[harmonic transition-state theory on RPBE//rev-vdW-DF2] SiCl4* scission to SiCl3* + Cl* over Ni-terminated δ-phase Ni2Si (100) (lattice axes b < a < c) carrying 2.9 preadsorbed CH2CHCH2 per nm², 1.05 nm² cell (remark: the layer rearranges into a higher form than its reference, and a lower one may exist; may be too fast, as any rise to the separated fragments isn't counted): base-10 logarithm of the reaction probability per incident gas molecule at 300 °C, if not blocked by the layer = -23.3
[r2SCAN+rVV10] a 4-atom Fe cluster on monolayer MoSe2, lowest heaped or upright form: minimum Fe–Fe distance within the cluster = 2.25 Å, shortest bond length to surface Se = 2.27 Å, sum of the Bader charges of the cluster atoms = 1.19 e, m_s of the cluster (Hirshfeld, net) = 11.0 μ_B, adhesion energy relative to the free cluster frozen in its supported geometry (positive = bound) = 2.63 eV
[LAK on r2SCAN geometries] AlSb (F-43m) with Cd on 1.56% of the Al sites (2.7×10²⁰ cm⁻³), periodic array of neutral dopants, at the undoped r2SCAN+rVV10 lattice, no spin-orbit coupling (remark: not checked against measurements): no. of itinerant holes per dopant atom = 1
[r2SCAN meta-GGA] monoclinic HfO2, F_O-La_Hf complex, charge 0, on the O site with 3 Hf at 2.04 to 2.14 Å: QTAIM charge of a single O atom 3.0 Å away from the defect centre = -1.30 e, QTAIM charge of a single O atom 3.2 Å away from the defect centre = -1.36 e, QTAIM charge of a single O atom 3.3 Å away from the defect centre = -1.35 e, QTAIM charge of a single O atom 3.4 Å away from the defect centre = -1.34 e, QTAIM charge of a single O atom 3.6 Å away from the defect centre = -1.30 e, QTAIM charge of a single Hf atom 3.7 Å away from the defect centre = 2.63 e
[r2SCAN meta-GGA] sapphire (Al2O3), Zn_Al-Cu_i complex, charge 0, atom: Al with 6 O at 1.78 to 2.17 Å and 1 Cu at 2.17 Å, 2.2 Å from the defect: net Bader charge on Al in the ground state = 2.48 e, shift in the QTAIM atomic charge of Al from its value in the defect-free crystal = -0.04 e
[PBEsol on HSE06 geometries] HfZrO4 [Pc], F_O-W_Hf complex, polar orthorhombic phase, Hf and Zr in alternate (001) planes, charge +1, spin 1, on the O site with 2 Hf and 1 Zr at a mean 2.11 Å, about C1 symmetry, nucleus: Hf with 7 O at 2.05 to 2.26 Å, 3.48 Å from the atom with the most spin (remark: hardly checked against measurements for such a metal; the isotropic part lacks core polarization): ¹⁷⁷Hf isotropic hyperfine parameter a_iso = 7.50 MHz, ¹⁷⁷Hf anisotropic hyperfine parameter b (A∥ = a + 2b) = 0.39 MHz
[r2SCAN+rVV10] barium-doped Hf0.5Zr0.5O2 in the polar Pca2_1 phase, Ba on 3.12% of cation sites with compensating V_O on 1.56% of O sites, (111) film at +3% biaxial strain, one quasi-random Zr16Hf15BaO63 cell, uniform polarization reversal with the polar and spacer layers swapping roles: volume per cation at the transition state = 36.22 Å³, calculated bandgap (at the transition state) = 4.34 eV
[r2SCAN meta-GGA] interstitial H in amorphous In-Mg oxide (In:Mg = 5:1), Fermi level at the conduction band minimum, against ½H2 (remark: a learned potential made the glass; the activation energy is too high, to judge by measurements on In-Ga-Zn oxides): inter-sample standard deviation of the lowest formation energy plus the long-range migration barrier, charge state +1 = 0.11 eV
[RPBE on r2SCAN geometries] ZrC [Fm-3m], nickel diffusion by exchange with a vacancy, on C's site, paired with a vacancy of C, rich limits set by the pure elements or spontaneous vacancies, ignoring other compounds (remark: the same calculation in r2SCAN missed its lab check; diffusion in real samples may be far faster): diffusion activation energy at the equilibrium vacancy concentration under Zr-rich conditions = 2.29 eV, diffusion activation energy at the equilibrium vacancy concentration under C-rich conditions = 3.17 eV
[binary-encounter-Bethe (BEB) theory on G0W0 levels//ωB97X-D3(BJ)] gaseous GaH(NH2)2, name: diamidohydridogallium (remark: not checked against measurements): total EI cross section (70 eV) = 9.09 Å², total EI cross section (100 eV) = 8.97 Å², total EI cross section (200 eV) = 7.44 Å², total EI cross section (500 eV) = 4.68 Å², total EI cross section (1000 eV) = 2.96 Å²
[HISS] O vacancy with added 2 H near the interface of SiO2 on Si0.5Ge0.5(001) strained to Si, 0.3 Å into the Si0.5Ge0.5 from interface 1 (remark: one site in one model; one charge is only metastable; the same calculation in HSE06 missed its lab check): E(+2/+1) − E_V, with E_V of Si0.5Ge0.5 = -0.06 eV, E(+2/0) − E_V, with E_V of Si0.5Ge0.5 = -1.20 eV, E(+1/0) − E_V, with E_V of Si0.5Ge0.5 = -2.33 eV
[LAK on r2SCAN geometries] ZnO (P63mc) with Ti on 1.39% of the Zn sites (5.9×10²⁰ cm⁻³), periodic array of neutral dopants, at the undoped r2SCAN lattice, no spin-orbit coupling (remark: not checked against measurements): electron Fermi energy (E_F − E_c) with the donors replaced by host atoms and their electrons compensated by jellium = 1.185 eV
[rev-vdW-DF2] amorphous InGaZnO4 with 6.9 OH per nm², band of the O-H stretch of hydrogen-bonded OH bonded to Ga and In (one mode per cell) at the reacting site before the step O-ZrCl3* + H2O → O-ZrCl2(OH)* + HCl (earlier: ZrCl4 binds at O-H and loses Cl as HCl), 1.2 nm² cell (remark: not checked against measurements; one small patch, and a learned potential made the glass; other bonds also changed, which the equation doesn't show): IR intensity per cell with the field normal to the surface = 9.8 km/mol
[PBEsol on HSE06 geometries] monoclinic Ga2O3, C_i defect, charge +1, spin 1/2, about C1 symmetry, nucleus: Ga with 6 O at 1.92 to 2.07 Å, 2.68 Å from the atom with the most spin (remark: this charge is never the stable one; the isotropic part lacks core polarization): isotropic hf interaction constant a of ⁶⁹Ga = 208 MHz, b(⁶⁹Ga) (axial hf term, A∥ = a + 2b) = 6.11 MHz
[r2SCAN meta-GGA] CdTe (F-43m) with I on 3.12% of the Te sites (4.5×10²⁰ cm⁻³), periodic array of neutral dopants, at the undoped r2SCAN+rVV10 lattice, site symmetry -43m (remark: not checked against measurements): mean I nearest-neighbour bond length = 3.053 Å, magnitude of the I off-centring from the lattice site = 0.00 Å, average nearest-neighbor distance of the replaced atom in the undoped crystal = 2.822 Å
[r2SCAN on HSE06 geometries] tetragonal rutile SnO2, In_Sn-Nb_Sn complex, charge +1, spin 1/2, about Cs symmetry, nucleus: O with 2 Sn at 2.16 to 2.18 Å and 1 In at 2.28 Å, with the most spin: C_Q(¹⁷O) = -7.97 MHz, Voronoi spin population of the atom = 0.648 electrons
[RPBE//r2SCAN+rVV10] Si(111) with one Cl on each top Si atom, etch step F2(g) → F (on its neighbour Si) + F (on the site's own Si), with the surface's Si-Si and Si-Si (the named bond) parted, and Si-Cl formed (the first reaction of F2 near the Si-Si back bond of (*Si)2SiCl2; once the site has reacted with 1 Cl2), 1.15 nm² cell (remark: not checked against measurements; an adsorbed atom starts beneath the surface; includes the strain of a crowded layer): adsorption energy of the unreacted molecule (negative = exothermic) = 0.08 eV, energy of reaction, separated reactants to product = -6.73 eV
[rev-vdW-DF2 with HSE06 band edges] ZrSiO4 [I41/amd], Ce_Zr defect, with the pure elements as reservoirs (remark: not checked against measurements): formation energy (E_F = E_g/2) = 1.02 eV, stable charge state q at midgap E_F = 0.00 e
[binary-encounter-Bethe (BEB) theory on Hartree-Fock orbitals with an ωB97M-V threshold] gaseous Cu(nacnac)(NCMe), name: (acetonitrile)(N,N'-dimethyl-2,4-pentanediiminato)copper (remark: not checked against measurements): ionization rate constant K_iz for Maxwellian electrons at T_e = 2 eV = 1.5e-15 m³/s, ionization rate constant K_iz for Maxwellian electrons at T_e = 3 eV = 7.4e-15 m³/s, ionization rate constant K_iz for Maxwellian electrons at T_e = 5 eV = 3.8e-14 m³/s, ionization rate constant K_iz for Maxwellian electrons at T_e = 10 eV = 1.8e-13 m³/s
[r2SCAN meta-GGA] amorphous InGaZnO_x (In/Ga/Zn molar ratio 3/1/1), In atom (bonded to 5 O and 1 H; to 6 O without the defect; 1.99 Å from the defect) at an O vacancy holding two H (charge 0; as two H on metals; the missing O was bonded to 4 In; nearest metals In at 2.1 Å, In at 2.2 Å, In at 2.4 Å, In at 2.6 Å and In at 3.8 Å) (remark: such values missed their lab check, which had only other elements; a learned potential made the glass; the structure isn't a minimum in HSE06): C_Q (e²qQ/h) of ¹¹⁵In = 139 MHz, η_Q = 0.31
[r2SCAN meta-GGA] amorphous In-Zn oxide (In:Zn = 1:1), O atom (bonded to 1 In and 2 Zn; 2.84 Å from the defect) at interstitial H (charge -1; as H on metal; nearest metals Zn at 1.6 Å, In at 2.0 Å, Zn at 2.4 Å, Zn at 2.7 Å and Zn at 3.1 Å) (remark: not checked against measurements; a learned potential made the glass; usually not the lowest form at this charge; includes a lasting rearrangement of the glass; without the cell's charged background, about 0.2 eV higher per unit of positive charge; with the core hole its sign may differ): initial-state O 1s core-level shift (CLS) from the mean O binding energy in the defect-free film = -0.55 eV, initial-state ΔBE(O 1s) vs. the same atom without the defect = -0.18 eV
[DD-r2SCAN] diamond (C), Sn_C-Va_C complex, net spin 1 μB at charge -1 and 0 μB at charge -2 (remark: such values missed their lab check): Franck–Condon energy E_FC in final charge state -1, from the ground-state geometry of initial charge state -2 = 0.04 eV, Huang–Rhys factor in charge state -1, starting from the geometry of charge state -2 = 0.41, effective phonon energy at charge -1, -1/-2 configuration coordinate = 100 meV, Franck–Condon energy E_FC in final charge state -2, from the ground-state geometry of initial charge state -1 = 0.04 eV, Huang–Rhys factor in charge state -2, starting from the geometry of charge state -1 = 0.42, effective phonon energy at charge -2, -1/-2 configuration coordinate = 101 meV
[r2SCAN on HSE06 geometries] alpha-quartz SiO2, S_O-Zr_Si complex, charge -1, spin 1/2, about C1 symmetry, nucleus: Si with 3 O at 1.63 Å and 1 S at 2.02 Å, 3.37 Å from the atom with the most spin: Voronoi spin population of the atom = 0.054 electrons
[RPBE//rev-vdW-DF2] reaction Ir(MeCp)* + O* → Ir* + cyclo[C(CH3)CH(O)CHCHCH]* on Ir(100) (remark: this method puts whole depositions too far uphill): ΔE_rxn (species adsorbed separately) = 1.39 eV